Simulation summary

r2SCAN+rVV10 shifted to the HSE06 gap gives KCaYBr6 [P-31c, #163] a real part of the refractive index at 589 nm with the electric field perpendicular to c of 1.77 and a refractive index n in the crystallographic c direction at λ = 589 nm of 1.76.

r2SCAN shifted to the HSE06 gap+SOC gives NaYTe2 [R-3m, #166] a real part of the refractive index at 589 nm with the electric field perpendicular to c of 2.96 and a refractive index n in the crystallographic c direction at λ = 589 nm of 2.68.

r2SCAN+rVV10 shifted to the HSE06 gap gives Cs3HI2 [P-3m1, #164] a real part of the refractive index at 589 nm with the electric field perpendicular to c of 1.74 and a refractive index n in the crystallographic c direction at λ = 589 nm of 1.76.

r2SCAN shifted to the HSE06 gap gives SrCa2MoN4 [Pbca, #61] a refractive index n along [100] at λ = 589 nm of 2.44, a refractive index for 589 nm light polarised parallel to the b-axis of 2.46 and a refractive index n in the crystallographic c direction at λ = 589 nm of 2.47.

r2SCAN shifted to the HSE06 gap predicts that Li2PbGeS4 [I-42m, #121] has a real part of the refractive index at 589 nm with the electric field perpendicular to c of 2.78 and a refractive index n in the crystallographic c direction at λ = 589 nm of 2.77.

r2SCAN shifted to the HSE06 gap predicts that KSmF4 [Pnma] has a refractive index n along [100] at λ = 589 nm of 1.52, a refractive index for 589 nm light polarised parallel to the b-axis of 1.53 and a refractive index n in the crystallographic c direction at λ = 589 nm of 1.52.

r2SCAN shifted to the HSE06 gap predicts that La2CuGaS5 [Cmc2_1, #36] has a refractive index n along [100] at λ = 589 nm of 2.94, a refractive index for 589 nm light polarised parallel to the b-axis of 2.92 and a refractive index n in the crystallographic c direction at λ = 589 nm of 2.94.

r2SCAN shifted to the HSE06 gap predicts that Li5NI2 [Immm, #71] has a refractive index n along [100] at λ = 589 nm of 2.01, a refractive index for 589 nm light polarised parallel to the b-axis of 2.05 and a refractive index n in the crystallographic c direction at λ = 589 nm of 2.02.